DFT results

Q: What does HSE06@PBE give for rhombohedral AlInSb2 (11-20) (space group R3m) (9.0 Å film)?
A: The calculated E_g is 1.26 eV.